We ran v2-sregTM on a (001)-oriented slab of Ni₃Bi₂Te₂ (≈12-Å-thick layer with the outermost Bi substituted by Sb, indices in the ordered crystal's lattice basis) and found that its work function is 4.65 eV.

When a sheet of Hf2ZrV2Se10 (C2/m) (2 layers) is calculated with r²SCAN+rVV10, the work function is 5.92 eV.

When L21 TiNi₂Sn (110) (6.4 Å thick film) is calculated with WC, the work function is 4.19 eV.

When AuCuSi (110) (F-43m, #216) (4.0 Å thick film) is calculated with r²SCAN, the work function is 4.65 eV.

When SrAu₆Si (10-10) (R-3m, #166) (9.7 Å thick film) is calculated with vdW-DF, the work function is 4.14 eV.

We ran HSE on the (100) surface of HfCoSi3 (Cmmm) (5.7 Å film) and found that its work function is 4.76 eV.

We ran GGA-PBEsol on NbPd₂Al₃ (101) (P4/mmm, #123) (8.5 Å thick film) and found that its work function is 4.45 eV.

We ran r²SCAN+rVV10 on the (001) surface of Fe4Pt3Pd2 (C2/m) (15.3 Å film) and found that its work function is 4.89 eV.

We ran r²SCAN+D3(BJ) on RuPt₄Pd (110) (P4/mmm, #123) (7.7 Å thick film) and found that its work function is 5.46 eV.

When LaZrNbN₃ (100) (P2₁/m, #11) (11.2 Å thick film) is calculated with mBEEF, the work function is 3.01 eV.

We ran EV93 on the (10-10) surface of Sc2CoAl3 (P63/mmc) (4.5 Å film) and found that its work function is 3.22 eV.

When RhAu₄ (110) (I4/m, #87) (13.5 Å thick film) is calculated with HSE, the work function is 5.15 eV.

We ran rVV10 on a sheet of ZrTiSe4 (C2/m) (2 layers) and found that its work function is 5.50 eV.

We ran rev-vdW-DF2 on Ba₂PtGa (11-20) (R3m, #160) (4.5 Å thick film) and found that its work function is 2.56 eV.

We ran GGA-PBEsol on Hf₄VN₄ (110) (I4/m, #87) (19.5 Å thick film) and found that its work function is 2.96 eV.

When HfTaCN (11-20) (P3m1, #156) (6.2 Å thick film) is calculated with r²SCAN+D3(BJ), the work function is 3.91 eV.

We ran mBEEF on Mg₂YPd (001) (Cmcm, #63) (16.5 Å thick film) and found that its work function is 3.40 eV.

When a (100)-oriented slab of CaMgBi (≈9-Å-thick layer with the outermost Ca substituted by La, indices in the ordered crystal's lattice basis) is calculated with GGA-PBEsol, the work function is 3.25 eV.

We ran r²SCAN+rVV10 on iron monosilicide (110) (Pm-3m, #221) (5.8 Å thick film) and found that its work function is 5.00 eV.

When Mg₅Pd₆Sn (001) (P2/m, #10) (6.6 Å thick film) is calculated with r²SCAN+rVV10, the work function is 4.27 eV.

When a (001)-oriented slab of IrGeSe (~14 Å thick, indexed on the ordered crystal's axes) is calculated with rev-vdW-DF2, the work function is 4.91 eV.

We ran GGA-PBEsol on CsAgBiCl₆ (100) (C2, #5) (10.7 Å thick film) (remark: doubtful: the cells may differ in a second way, such as a distortion that only some of them made, so their differences needn't come from the stated change) and found that its work function is 6.09 eV.

When CoNi₂Zn (100) (I4/mmm, #139) (7.1 Å thick film) is calculated with HSE (remark: doubtful: the cells may be in different spin or electronic states, so their differences needn't come from the stated change), the work function is 4.39 eV.

We ran HSE12s on Pd₄BiAs₃ (010) (Imm2, #44) (12.0 Å thick film) and found that its work function is 5.19 eV.

When a 2D sheet of 2H-niobium ditelluride (P6₃/mmc, #194) (thickness of 2 layers) is calculated with LDA, the work function is 5.40 eV.

We ran r²SCAN+D3(BJ) on a 2D sheet of Ta₂AgF₁₂ (P-1, #2) (thickness of 2 layers) and found that its work function is 8.85 eV.

We ran GGA-PBEsol on RuPt₂ (001) (I4/mmm, #139) (11.7 Å thick film) and found that its work function is 5.59 eV.

We ran TM on a (0001)-oriented slab of MgAg₃In₃ (~11 Å thick, indexed on the ordered crystal's axes) and found that its work function is 4.14 eV.

When La₄YSn₃ (101) (I4/mcm, #140) (11.1 Å thick film) is calculated with r²SCAN, the work function is 3.05 eV.

When ordered Mg₂IrGe₀.₅Si₀.₅ (11-20) (P-6m2, #187) (6.3 Å thick film) is calculated with HSE, the work function is 4.11 eV.

We ran HSE12s+SOC on the (110) surface of SrCa2Au (P4mm) (8.0 Å film) and found that its work function is 2.70 eV.

When Y₂PdAg (110) (P4/mmm, #123) (14.9 Å thick film) is calculated with HSE, the work function is 3.15 eV.